Calculated properties

crystal, symmetry, case, method, result
BiCuSr, P6_3/mmc, compare: mixture, PBEsol, GGA-PBEsol atomic volume 26.72 Å^3/atom; E_f (PBEsol) -0.538 eV atom⁻¹
Fe2KSe2, C2/m, -, r2SCAN+rVV10, volume 21 Å^3/atom
CuBrCl5, P-1, -, r2SCAN+rVV10, magnetic moment 0.0 μB per atom
AlCd2PN4, P-42m, -, r2SCANh, volume 12 Å^3/atom
double perovskite Cs2NaScBr6, Fm-3m, -, r2SCAN, bulk modulus K 19 GPa
ZnMnP, P4/nmm, -, r2SCAN, maximum magnetic moment on an individual atom 3.09 μB; volume magnetization μ0M 0.00 T; magnitude of the spin polarization at the Fermi level 0.0 %; energetic preference for ferromagnetism over the lowest-lying alternative ordering -56 meV per magnetic atom
MgCdPt2O6, R3, -, r2SCAN, crystal density 8.97 g/cm^3; ΔE vs. competing phases 57 meV per atom; cohesive energy 4.34 eV atom⁻¹
NiBO3, R-3, -, r2SCAN, maximum magnetic moment on an individual atom 1.53 μB; volume magnetization μ0M 0.28 T; energetic preference for ferromagnetism over the lowest-lying alternative ordering 9.5 meV per magnetic atom